1. AuCu2AsSe4 (P-42m): HSE06 (remark: doubtful: it includes the strain energy of another functional's geometry) E_form 0.10 eV/atom